Calculated properties

Crystal & Symmetry & Theory & Re ε$_r$ at 633 nm wavelength & Imaginary part of the dielectric constant at a wavelength of 633 nm \\
\hline
Ba1 In2 Sn2 & I4/mmm & r2SCAN & -0.59 & 30 \\